r²SCAN+U predicts that Cs2Co2O5 [R32] has a maximum local magnetic moment of 2.79 Bohr magnetons, a magnetic polarization J of 0.00 T and a magnetic energy difference ΔE = E_other − EFM (lowest-energy other order) of -447 meV per magnetic atom.
r2SCAN predicts that CaMnPb [P4/nmm] has a maximum local magnetic moment of 4.23 Bohr magnetons, a magnetic polarization J of 0.00 T and a magnetic energy difference ΔE = E_other − EFM (lowest-energy other order) of -210 meV per magnetic atom.